Calculated properties

titanium tantalum carbide TiTaC$_2$ (space group #166), neutral titanium-on-tantalum antisite, 28-atom cell, chemical potentials of the pure elements; r2SCAN; ΔE$_f$ -0.65 eV
Hf$_2$CN (space group #166), neutral nitrogen-on-carbon antisite, 28-atom cell, chemical potentials of the pure elements; PBEsol; ΔE$_f$ -1.88 eV
D0a Cu$_3$Al, neutral aluminum vacancy defect, aluminum-rich, 32 atoms/cell; PBEsol; ΔE$_f$ 2.14 eV
ordered W$_{0.5}$Mo$_{0.5}$S$_2$ (space group #6), neutral sulfur vacancy defect (site 2 of 4), 36-atom cell, chemical potentials of the pure elements; optB88-vdW (remark: doubtful: it includes the strain energy of another functional's geometry); ΔE$_f$ 3.02 eV